First-principles data

Task: estimate the DFT (PBEsol) result for the band of the Si-O stretch of OH bonded to Hf and Si (mixed with the C-C stretch of CH3 bonded to C; one mode per cell) at the reacting site after the step O-H* + Hf(OiPr)4 → O-Hf(OiPr)3* + iPrOH on α-cristobalite SiO2(101) surface with 4.9 single silanol groups per nm² (computational cell 1.6 nm² in area) (remark: another conformer than in r2SCAN+rVV10; the product may have lower forms).
Answer: mean length of the bonds involved in the stretch 1.665 angstrom

Task: estimate the rev-vdW-DF2 result for the band of the C-C stretch of CH bonded to two C (mixed with the bend of CH bonded to two C; the highest in wavenumber of 4 such; 2 modes per cell) at the reacting site after the step Si-H* + SiPh(OMe)3 → Si-SiPh(OMe)2* + MeOH on Si(100)-(2×1), with one H on each dimer atom (1.2 nm² cell) (remark: the product may have lower forms).
Answer: mean length of the bonds involved in the stretch 1.399 angstrom